PET-OMat-S (machine-learned potential) predicts that InAl<sub>7</sub>As<sub>7</sub>Sb in Cm has a Voigt–Reuss–Hill shear modulus of 35.84 GPa, a VRH Young's modulus of 90.14 GPa, a ν<sub>H</sub> of 0.258, a Vickers hardness predicted by an empirical model of 5.412 GPa, a longitudinal acoustic velocity (polycrystalline average) of 5.271 km s⁻¹ and a S-wave velocity of the polycrystalline material of 3.013 km s⁻¹.
PET-MAD-S 1.6 (machine-learned potential) predicts that FrLiHgTe<sub>2</sub> in I-4m2 has a Voigt–Reuss–Hill shear modulus of 12.39 GPa, a VRH Young's modulus of 31.16 GPa, an elastic stiffness c11 of 42.88 GPa, an elastic stiffness c12 of 5.96 GPa, an elastic stiffness c13 of 14.35 GPa and an elastic stiffness c33 of 38.17 GPa.
SevenNet-0 (machine-learned potential) gives BaIn<sub>4</sub>GeSi<sub>2</sub> in P4/mmm (same cell size and shape as BaMg<sub>4</sub>GeSi<sub>2</sub>) a Voigt–Reuss–Hill shear modulus of 3.45 GPa, a VRH Young's modulus of 10.21 GPa, an elastic stiffness c11 of 90.96 GPa, an elastic stiffness c12 of 74.44 GPa, an elastic stiffness c13 of 81.35 GPa and an elastic stiffness c33 of 82.56 GPa.
PET-OMAD-S (machine-learned potential) predicts that Nb<sub>2</sub>Ru<sub>5</sub> in R-3m has a Voigt–Reuss–Hill shear modulus of 72.77 GPa, a VRH Young's modulus of 199.7 GPa, an elastic stiffness c11 of 416.2 GPa, an elastic stiffness c12 of 201.2 GPa, an elastic stiffness c13 of 156.5 GPa and an elastic stiffness c33 of 476.4 GPa.
PET-OMat-S (machine-learned potential) predicts that Co<sub>3</sub>Ga<sub>2</sub>Zn<sub>2</sub> in R-3m has a Voigt–Reuss–Hill shear modulus of 55.51 GPa, a VRH Young's modulus of 146.0 GPa, an elastic stiffness c11 of 226.3 GPa, an elastic stiffness c12 of 102.0 GPa, an elastic stiffness c13 of 72.25 GPa and an elastic stiffness c33 of 240.9 GPa.
GFN1-xTB (tight binding) gives GaAl3P3As in R3m a Voigt–Reuss–Hill shear modulus of 35.02 GPa, a VRH Young's modulus of 89.60 GPa, an elastic stiffness c11 of 121.5 GPa, an elastic stiffness c12 of 46.48 GPa, an elastic stiffness c13 of 36.57 GPa and an elastic stiffness c33 of 127.1 GPa.
MACE-MPA-0 (machine-learned potential) gives Mg2Ni2Al in Immm a Voigt–Reuss–Hill shear modulus of 41.19 GPa, a VRH Young's modulus of 105.6 GPa, a ν<sub>H</sub> of 0.282, a longitudinal acoustic velocity (polycrystalline average) of 5.739 km s⁻¹, a S-wave velocity of the polycrystalline material of 3.164 km s⁻¹ and a Debye temperature (elastic) of 420.4 K.
r2SCAN gives CsRbReO<sub>4</sub> in I-4 a Voigt–Reuss–Hill shear modulus of 1.78 GPa, a VRH Young's modulus of 5.14 GPa, an elastic stiffness c11 of 27.80 GPa, an elastic stiffness c12 of 15.02 GPa, an elastic stiffness c13 of 12.03 GPa and an elastic stiffness c33 of 14.49 GPa.